r²SCAN run on Ag solute at the Σ11 (113)/[1-10] symmetrical tilt grain boundary of bcc Mo, Γ = 1/0.99 atoms/nm² (remark: not checked against measurements) finished: segregation energy to the free surface, referenced to a substitutional solute in bulk Mo, most favourable site on either fracture surface (negative favours segregation) = -2.44 eV
HSE06 on r2SCAN geometries run on amorphous In-Ga oxide (In:Ga = 1:1), Ga atom (bonded to 5 O; 3.38 Å from the defect) at interstitial H (charge -1; as H on metal; nearest metals Ga at 1.5 Å, In at 2.3 Å, Ga at 3.2 Å, In at 3.3 Å and Ga at 3.3 Å) (remark: such values missed their lab check; a learned potential made the glass; usually not the lowest form at this charge; the sign means little, as η is near 1) finished: ⁷¹Ga quadrupole coupling constant (C_Q) = -15.3 MHz
RPBE at r2SCAN's lattice run on zinc-blende InP (F-43m), Cd on In's site next to P on In's site, charge -1, C1 symmetry finished: average distance between the defect P atom and 3 neighboring P atoms (64-site supercell, single k-point) = 2.260 Å
RPBE run on Na monomer on W(100) (remark: the same calculation in r2SCAN+rVV10 missed its lab check on metal adatoms) finished: adatom adsorption energy E_ads (gas-phase atom as zero, negative if bound) = -1.850 eV
HSE06 run on interstitial H near the HfO2/GaAs(110) interface, 1.9 Å into the GaAs from interface 2, the lower (110) face of GaAs against HfO2, bonded to 1 As + 1 Ga at charge +1, bonded to 1 Ga at charge -1 (remark: one site in one model; a metastable level; its depth differs with its charge; this method missed its lab check) finished: E_t − E_v (+1/0), GaAs = 1.03 eV, trap depth below the GaAs conduction band edge, +1/0 transition = 0.21 eV, (+1/0) charge transition level above the a-HfO2 VBM = 4.16 eV, (+1/0) charge transition level below the CBM of amorphous HfO2 = 1.40 eV
r2SCAN on r2SCAN+rVV10 geometries run on bare (0001)-oriented slab of hexagonal La2O3, O atom (in CHO2; bonded to C, and to La of the surface; accepting an H bond from O) of reacted HCOOH (split into CHO2 (on La) and H (on O)), surface concentration Γ = 0.83 nm⁻² (remark: other products may be lower; a little less sure, as it converged slowly) finished: final-state partial charge on O from Bader analysis, including the charge of the core hole = -0.72 e, Bader electrons gained by the adsorbate upon core-hole creation (overestimates the charge transfer) = 0.16
r²SCAN run on amorphous In-Ga-Zn oxide (In:Ga:Zn = 1:2:1), Ga atom (bonded to 4 O; 3.93 Å from the defect) at an O vacancy with one H 3.3 Å away (charge -1; as H on metal; the missing O was bonded to 2 Ga and 1 Zn; the metals nearest to the vacant site are In at 1.5 Å, Ga at 1.8 Å, Zn at 2.1 Å, In at 3.2 Å and Ga at 3.3 Å) (remark: such values missed their lab check; a learned potential made the glass; metals trap two of the electrons, and in HSE06 such forms are almost never as stable as charge +1; the sign means little, as η is near 1) finished: ⁷¹Ga quadrupole coupling constant (C_Q) = -11.7 MHz, asymmetry η_Q of the quadrupole coupling tensor = 0.97
r²SCAN run on a-InGaZnO (In:Ga:Zn = 2:3:1), O atom (neighbours Ga at 1.80 Å (which has 4 O), Ga at 1.85 Å (4 O), In at 2.28 Å (5 O); 3.38 Å from the defect) at an O vacancy (charge +2; the missing O was bonded to 1 In and 2 Ga; nearest metals Ga at 2.4 Å, In at 2.5 Å, Ga at 3.4 Å, In at 3.4 Å and Ga at 3.4 Å) (remark: not checked against measurements; a learned potential made the glass; includes a lasting rearrangement of the glass; without the cell's charged background, about 0.2 eV higher per unit of positive charge; with the core hole its sign may differ) finished: initial-state O 1s core-level binding energy shift relative to the O average in the defect-free film = -0.28 eV, O 1s binding energy shift without final-state effects, relative to the same atom in the absence of the defect = 0.48 eV
r²SCAN run on VAl3 (I4/mmm), D0₂₂, (010)[100] shear, other stress components relaxed finished: separation of the neighboring aluminum atoms pulled apart most when sheared to 17.5% strain = 2.937 Å, separation of the neighboring aluminum atoms pulled apart most when sheared to 21% strain = 3.006 Å, separation of the neighboring aluminum atoms pulled apart most when sheared to 24.5% strain = 3.077 Å, separation of the neighboring aluminum atoms pulled apart most when sheared to 28% strain = 3.149 Å, separation of the neighboring aluminum atoms pulled apart most when sheared to 31.5% strain = 3.221 Å
G0W0@r2SCAN + r2SCAN relaxation energies run on Si2CN4 (Aea2), Zr on Si's site (remark: less sure for a partly filled d or f shell; a charge may not be stable; an unsure finite-size correction; may be too deep; the carriers may be the host's own; the host's gap may be too narrow; not converged with the cell's size; not checked against measurements) finished: (-2/-3) charge transition level above the VBM = 6.49 eV
HSE06 run on dangling-bond center As2O≡In• near the interface between HfO2 and an In-terminated InAs(001) substrate, 0.3 Å into the InAs from interface 1, the upper cation-terminated (001) face of InAs against HfO2, total charge 0, reaction: among the atoms of In• + HF, a step that breaks As-In and F-H and forms As-H (remark: one path at one site in one model; a more direct path may be much lower; the start was held apart, and is no minimum; the path dips below its start; not checked against measurements) finished: forward barrier height = 0.49 eV
r2SCAN+rVV10 run on H-terminated Ge(110) (one H per surface Ge atom), etch step (*Ge)(*GeH)Ge(OH)2 + HF(g) → (*GeH)GeF(OH)2 + *GeH (HF breaking the Ge-Ge back bond; once the site has reacted with 1 H2O), 1.36 nm² supercell (remark: its k-points omit Γ, so the gap may be too wide) finished: E_HOMO (slab, before reaction, vs. vacuum) = -5.01 eV, lowest unoccupied orbital energy of the initial slab on the absolute vacuum scale = -2.98 eV
RPBE//r2SCAN+rVV10 run on amorphous SiO2 with 4.1 OH per nm², reaction O-H* + O-InEt2* → (O)2InEt* + C2H6 (later ligand exchange; following O-H* + InEt3 → O-InEt2* + C2H6; the grafted In is bonded to one O and one OH of the surface), 1.45 nm² cell (remark: r2SCAN+rVV10 missed its lab check on barriers; one patch of a glass that a learned potential made) finished: energy barrier = 1.25 eV, E(TS) − E(adsorbed products) = 1.53 eV
HSE06 on r2SCAN geometries run on glassy Ga2O3, O atom (bonded to 3 Ga; 3.98 Å from the defect) at an O vacancy holding two H (charge 0; as two H on metals; the missing O was bonded to 3 Ga; nearest metals Ga at 1.8 Å, Ga at 1.9 Å, Ga at 2.0 Å, Ga at 2.8 Å and Ga at 3.2 Å) (remark: such values missed their lab check; a learned potential made the glass) finished: oxygen-17 quadrupolar coupling C_Q = 4.69 MHz
LAK on r2SCAN geometries run on low-density amorphous structure of InGaZnO4 at 4.75 grams per cubic centimetre, Zn atom (neighbours O at 1.87, 1.95, 2.17 and 2.27 Å; nearest metal Ga at 3.14 Å; 3.82 Å from the defect) at an O vacancy (charge +2; the missing O was bonded to 3 In and 1 Ga; nearest metals In at 2.0 Å, In at 2.2 Å, Ga at 2.4 Å, In at 2.8 Å and Zn at 3.6 Å) (remark: such values missed their lab check; a learned potential made the glass; includes a lasting rearrangement of the glass; the sign means little, as η is near 1) finished: electric quadrupole interaction constant C_Q(⁶⁷Zn) = 46.0 MHz, asymmetry η_Q of the quadrupole coupling tensor = 0.84
transition-state theory on HSE06-D3(BJ)//r2SCAN+rVV10 with a ωB97M-V cluster correction run on β-Si3N4(0001) with 6.0 NH2 and 6.0 NH per nm², reaction N-Zr(C5H5)(NMe2)2* + NH3 + NH3 → N-Zr(C5H5)(NH2)(NMe2)* + HNMe2 + NH3 (co-reactant's ligand exchange; following N-H* + ZrCp(NMe2)3 → N-Zr(C5H5)(NMe2)2* + HNMe2; the grafted Zr is bonded to one NH of the surface), 1.50 nm² cell (remark: r2SCAN+rVV10 missed its lab check on barriers) finished: log10 of the first-order rate constant in s⁻¹ for barrier crossing from the adsorbed state at 100 °C = 1.4, log10 of the first-order rate constant in s⁻¹ for barrier crossing from the adsorbed state at 200 °C = 3.5, log10 of the first-order rate constant in s⁻¹ for barrier crossing from the adsorbed state at 300 °C = 4.9, log10 of the first-order rate constant in s⁻¹ for barrier crossing from the adsorbed state at 400 °C = 5.8